Task: estimate the r²SCAN+rVV10 shifted to the HSE06 gap result for BrCl2Cs2ISn (I4mm, no. 107).
Answer: real part of the refractive index at 589 nm with the electric field perpendicular to c 2.64 and refractive index along the c axis at 589 nm 2.09